[DFT-LDA] NiCuIn (P3m1, No. 156), (11-20) slab, 4.3 Å film: work function = 4.7 eV
[optB88-vdW] Co2B, (101) film, about 8 Å thick, with P for the outermost B: work function = 4.9 eV
[DFT (r2SCAN)] rammelsbergite (nickel diarsenide) (Pnnm, No. 58), (001) slab, 5.4 Å film: work function = 5.0 eV
[DFT-LDA] CoAg (R-3m, No. 166), (10-10) slab, 6.3 Å film: work function = 4.8 eV